SnSi<sub>2</sub>C<sub>3</sub> (Cmc2<sub>1</sub>, #36) was studied in SevenNet-l3i5 (machine-learned potential), where its E<sub>f</sub> equals 0.14 eV atom⁻¹.

Within DFT-PBE, TiW<sub>3</sub>Fe<sub>8</sub> (P3m1, #156) (remark: doubtful: it includes the strain energy of another functional's geometry) is found to have an E<sub>f</sub> of -0.01 eV atom⁻¹.

Within DFT-PBEsol, Pd4Se3O (I-42m) is found to have an E<sub>f</sub> of -0.26 eV atom⁻¹.

Within PBE+D3(BJ), a free-standing 2D crystal of Hf<sub>2</sub>Se<sub>3</sub>S (Cm, #8) (1-layer) is found to have an E<sub>f</sub> of -1.32 eV atom⁻¹.